## single molybdenum adatom on Cu(100) whose surface layer is a quarter Ga
r²SCAN+rVV10 results
remark: this method missed its lab check on metal adatoms; the added element's arrangement is assumed; one such structure, met by chance
E_ad from the free atom, after surface incorporation or rearrangement: -3.621 eV